1. N dangling bond backed by three Ga, with the N replaced by S, near the Si₃N₄/polar GaN interfaces, 1.0 Å into the GaN from interface 2, the N face, (000-1), of GaN against Si3N4: r2SCAN (remark: one site in one model; the defect moves or rebonds away from this site; not checked against measurements) passivation reaction energy (negative if exothermic) exchanging atoms with orthorhombic S8 and N2 molecules (Fermi level at mid-gap of GaN) -0.27 eV